Within rMS-RPBEl, a Fe-for-Al substitution (next to 2 As and 2 P) in In6Al2P5As3 in P1, no. 1 (1 in every 4 substituted) is found to have a net spin moment of the cell of 4.997 μB and a largest spin moment on one atom of 3.553 μB.